We ran PET-OMAD-S (machine-learned potential) on Ca2Si (Fm-3m) and found that its volume is 29.6 Å³/atom.